compound  symmetry  case  method  remark  ionization energy [eV]
Cs2AgAuCl2Br4  I4/mmm  (100) surface, 7.5 Å film  r2SCAN meta-GGA  -  6.46
CsMgI3  P63/mmc  (10-10) surface, 7.0 Å film  DFT (PBEsol)  -  5.33
CeTeCl(100) surface  P4/nmm  4.4 Å film  r2SCAN meta-GGA  -  4.48
Cs2PtH4  P42/mnm  (100) surface, 9.1 Å film  HSE12s  -  4.98
BiSnSbTe4  P2/m  isolated sheet, 1 layer  HISS  -  5.25
MgTe  R-3m  isolated sheet, 1 layer  DFT-LDA  -  6.16
GaIn4As3Sb2(010) surface  Cm  8.7 Å film  N12-SX  -  4.94
ordered In0.5Ga0.5S(010) surface  P21/m  11.0 Å film  vdW-DF3-opt1  -  5.06
hexagonal perovskite CoRbCl3(11-20) surface  P63/mmc  10.4 Å film  HISS  doubtful: this k-mesh is coarse for a metal  7.72
Bi2Ba2O2Te3(010) surface  C2/m  8.7 Å film  DFT-LDA  -  4.41
NiSrO3(10-10) surface  P63mc  18.5 Å film  SOGGA  -  3.97
Hg3STe2(010) surface  Imm2  13.4 Å film  r²SCAN+rVV10  -  5.11
Rb2In2As2O  C2/m  (010) surface, 4.3 Å film  DFT (PBEsol)  -  2.67
ZnSn2O3  Pmn21  isolated sheet, 1 layer  HSE06+D3(BJ)  -  5.74
HgSb2(110) surface  I41/amd  4.1 Å film  DFT-LDA  -  4.40
MnCd4S4Se(100) surface  I-4  13.8 Å film  HISS  -  6.51